formula & space group & system & method & result \\
\hline
Be2Ge2As3P & C2 & - & an optimally tuned hybrid with spin-orbit coupling & calculated band gap 1.31 eV \\
ZrNb2H6 & Immm & (013) surface & r2SCAN+rVV10 & work function 4.20 eV \\
Cu2ZnSnTe3Se & Cm & - & HSE06 & calculated least direct gap 0.51 eV; calculated band gap with spin-orbit coupling 0.24 eV \\
ScGe2 & Cmcm & (130) surface & r2SCAN & work function 4.18 eV \\